## tetragonal BrIKRb in P4/mmm
GW (G0W0@PBE) results
theoretical bandgap: 6.2 eV

## tetragonal MgS$_2$Sn in P4/nmm
HSE06@PBE results
theoretical bandgap: 1.0 eV

## trigonal GaIn$_3$Se$_4$ in P3m1
HSE06@PBE results
theoretical bandgap: 1.0 eV

## cubic Cl$_6$Cs$_4$Zn in Im-3m, under 3 GPa pressure
DFT (LDA) results
theoretical bandgap: 3.8 eV